Computed values

## O vacancy with added H and F near the interface of Al2O3 on GaN(0001), 0.8 Å deep in a-Al2O3 on Ga-face GaN (0001), interface 1
TASK results
remark: one site in one model; the same calculation in HSE06 missed its lab check
thermodynamic charge-state transition energy (+2/0) from the valence band top of GaN: 1.84 eV